Calculated properties

Task: estimate the r2SCAN+rVV10 result for the band of the C-C stretch of CH bonded to two C and Hf (mixed with the bend of CH bonded to two C and Hf; the higher in wavenumber of 2 such; 4 modes per cell) at the reacting site after the step O-H* + HfCp2Cl2 → O-Hf(C5H5)2Cl* + HCl on α-cristobalite SiO<sub>2</sub>(101) surface with 4.9 single silanol groups per nm² (1.6 nm² cell) (remark: the product may have lower forms).
Answer: average bond length for the stretching mode 1.415 angstrom and bond-projected interatomic force constant in Cartesian coordinates 29.2 eV/Å²